DFT results

Q: What does LDA give for antimony at the tin position (next to 2 Ge, 1 Si and 1 Sn) in Sn3Ge4Si5 (Cm, monoclinic) (substitution level 1/6) (remark: doubtful: it includes the strain energy of another functional's geometry)?
A: The substitutional energy is 0.53 eV.

Q: What does r2SCAN+rVV10 give for lead at the thallium position in PdTl2F6 (P-3m1, trigonal) (substitution level 1/6)?
A: The substitutional energy is -0.80 eV.

Task: estimate the PET-OMAD-S (machine-learned potential) result for lead at the indium position (site 2 of 2) in ordered MgIn0.8Ga0.2 (P4/mmm, tetragonal) (substitution level 1/16).
Answer: substitutional energy 0.17 eV

Q: What does vdW-DF2 give for bismuth at the hafnium position in HfNi2Si2 (I4/mmm, tetragonal) (substitution level 1/5)?
A: The substitutional energy is 3.99 eV.

Task: estimate the r2SCAN+SOC result for cadmium at the zinc position (next to 4 Mg and 8 Pt) in ordered Mg0.25Zn0.75Pt (I4/mmm, tetragonal) (substitution level 1/15) (remark: doubtful: it includes the strain energy of another functional's geometry).
Answer: substitutional energy 0.60 eV

Task: estimate the optPBE-vdW result for hydrogen at the oxygen position in Ca4AsBiO (I4mm, tetragonal) (substitution level 1/5) (remark: doubtful: it includes the strain energy of another functional's geometry).
Answer: substitutional energy 6.04 eV

Q: What does r2SCAN give for tin at the gallium position (site 1 of 2) in CaGa4O7 (C2/c, monoclinic) (substitution level 1/8)?
A: The substitutional energy is 2.80 eV.

Q: What does PBEsol give for silicon at the phosphorus position (site 1 of 5) in ordered In0.375Ga0.625P (Amm2, orthorhombic) (substitution level 1/16) (remark: doubtful)?
A: The substitutional energy is 1.57 eV.

Q: What does PBEsol give for ruthenium at the magnesium position (site 1 of 2) in Mg2SiO4 (P-3m1, trigonal) (substitution level 1/8)?
A: The substitutional energy is 6.63 eV.

Q: What does r2SCAN give for hafnium at the zirconium position in MgZrRhCu (F-43m, cubic) (substitution level 1/8)?
A: The substitutional energy is -0.07 eV.

Q: What does PET-OMat-S (machine-learned potential) give for phosphorus at the sulfur position (site 2 of 2) in Ag2In2S3Te (C2, monoclinic) (substitution level 1/12)?
A: The substitutional energy is 1.26 eV.

Task: estimate the PET-OMat-S (machine-learned potential) result for tin at the bismuth position in KBiO2 (C2/c, monoclinic) (substitution level 1/8).
Answer: substitutional energy 0.15 eV